Simulation summary

transition-state theory on HSE06-D3(BJ)//r2SCAN+rVV10 run on hydroxylated β-Ga₂O₃(010) surface (5.8 terminal OH nm⁻², 5.8 bridging OH nm⁻²), reaction O-H* + AlMe3 → O-AlMe2* + CH4 (first ligand exchange), 1.37 nm² simulation cell (remark: r2SCAN+rVV10 missed its lab check on barriers) finished: common logarithm of the rate constant in s⁻¹ for the adsorbed reactant to cross the barrier at 100 °C = 6.7, common logarithm of the rate constant in s⁻¹ for the adsorbed reactant to cross the barrier at 200 °C = 8.1, common logarithm of the rate constant in s⁻¹ for the adsorbed reactant to cross the barrier at 300 °C = 9.0, common logarithm of the rate constant in s⁻¹ for the adsorbed reactant to cross the barrier at 400 °C = 9.6
r2SCAN run on amorphous In-Ga-Zn-O (In:Ga:Zn = 3:2:1), Ga atom (bonded to 4 O; 3.05 Å from the defect) at an O vacancy (charge +2; the missing O was bonded to 3 In; nearest metals In at 2.0 Å, In at 2.3 Å, In at 2.4 Å, Ga at 3.1 Å and Ga at 3.4 Å) (remark: such values missed their lab check; a learned potential made the glass) finished: gallium-71 quadrupolar coupling C_Q = -11.6 MHz, quadrupolar asymmetry = 0.75
RPBE//r2SCAN+rVV10 run on NH₂-terminated α-cristobalite SiO₂(101) at 4.9 NH₂ nm⁻², etch step (*O)3SiF + HF(g) + H2O(g) → (*O)2SiF2 + *OH + H2O(g) (HF breaking the Si-O back bond, with H2O as the proton's relay), lateral cell size: 1.63 nm² (remark: r2SCAN+rVV10 missed its lab check on barriers; the surface is metastable, as it has a lower form) finished: transition state energy E_TS referenced to the free reactants = 0.93 eV, reverse activation barrier with respect to the adsorbed final state = 0.69 eV
r2SCAN ΔSCF run on 4H-SiC, complex formed by Si-site Al and Si-site As, 4H polytype, charge 0, on the Si site with 4 C at 1.89 to 1.90 Å and the Si site with 4 C at 1.88 to 1.89 Å, atom: Al with 4 C at 1.97 to 1.99 Å, part of the defect (remark: such values missed their lab check, which had only other elements) finished: ΔE_B(Al 2p) relative to Al_Si (q = -1) = 0.42 eV, initial-state Al 2p binding-energy shift with respect to the Al_Si defect with charge -1 = 0.42 eV, final-state contribution to the Al 2p core-level shift relative to Al on the Si site in charge state -1 = 0.00 eV